Calculated properties

| formula | symmetry | case | method | remark | result |
|---|---|---|---|---|---|
| ordered Ga<sub>0.5</sub>Al<sub>0.5</sub>P | R3m | using the GaAlAs<sub>2</sub> cell parameters | DFT-PBE | - | avg. NN distance r<sub>NN</sub> 2.483 Å; mean P-site bond distance (CN = 4) 2.487 Å |
| Mg<sub>3</sub>Al<sub>4</sub> | C2/m | (001) plane strained biaxially by +1% | DFT (r2SCAN) | doubtful: it includes the strain energy of another functional's geometry | strain energy E<sub>s</sub> -0.961 meV atom⁻¹ |
| Rb<sub>2</sub>Mg<sub>2</sub>SbBi | P4mm | uniaxially strained by +2% along [001] | GW (G0W0 from PBE) | - | calculated smallest direct gap 0.903 eV |
| SnPt<sub>2</sub>Te<sub>6</sub> | - | nanosheet | DFT (LDA) | - | E<sub>vac</sub> − E<sub>CBM</sub> 4.62 eV |
| CaSnBi2 | P4/mmm | - | AM05 | - | volume 29.3 Å^3/atom |
| Pd2Ni2SeSTe2 | P3m1 | - | revTPSS | - | electronic density of states near the Fermi level (within about 0.2 eV) 0.581 states/eV per atom |
| CdP<sub>2</sub>O<sub>6</sub> | C2/c | - | PBE0@PBE | - | calculated energy gap 6.54 eV |
| CdI2-type MgI<sub>2</sub> | P-3m1 | under +3.38% shear between [1-100] and [11-20] | PBE+D3(BJ) | - | strain energy E<sub>s</sub> 2.133 meV atom⁻¹; shear stress σ<sub>s</sub> 0.605 GPa |
| Al<sub>2</sub>CO | P-6m2 | - | AM05 | - | calculated smallest direct gap 1.884 eV |
| Pb<sub>3</sub>SeO<sub>6</sub> | Cmcm | - | rVV10 | - | volume 19.5 Å^3/atom |
| BaLaRu<sub>2</sub>O<sub>6</sub> | Fm-3m | - | hybrid DFT (HSE06) | - | calculated energy gap 0.00 eV |
| MnBiSbTe<sub>4</sub> | - | nanosheet | rSCAN | - | E<sub>vac</sub> − E<sub>CBM</sub> 4.06 eV |